Calculated properties

According to AM05, Al3GaSb2As2 (Cmm2) (remark: doubtful: it includes the strain energy of another functional's geometry) has an E_mix (ref. Al3GaSb4 and Al3GaAs4, both P-43m) of 32.80 meV/atom.